According to DD-PBE0 on HSE06 geometries, Zr-site Hf adjacent to O-site F (Hf_Zr–F_O) in monoclinic zirconia (P2_1/c, monoclinic) (charge 0, spin 1/2, on the O site with 3 Zr at a mean 2.09 Å, about C1 symmetry, nucleus: Zr with 7 O at 2.09 to 2.28 Å, 3.37 Å from the atom with the most spin) (remark: hardly checked against measurements for such a metal; the orbital term is left out, and may be large; the isotropic part lacks core polarization) has a b(⁹¹Zr) (axial hf coupling, A∥ = a + 2b) of -4.56 MHz.

According to DD-PBE0 on HSE06 geometries, Hf-site Ta adjacent to O-site N (Ta_Hf–N_O) in ordered Hf0.5Zr0.5O2 (Pc, monoclinic) (polar orthorhombic phase, Hf and Zr in alternate (001) planes, charge +1, spin 1/2, on the O site with 2 Hf and 1 Zr at a mean 2.11 Å, about C1 symmetry, nucleus: Zr with 6 O at 2.03 to 2.26 Å and 1 N at 2.28 Å, 2.28 Å from the atom with the most spin) (remark: hardly checked against measurements for such a metal; this charge is never the stable one; the isotropic part lacks core polarization) has a b(⁹¹Zr) (axial hf coupling, A∥ = a + 2b) of -0.39 MHz.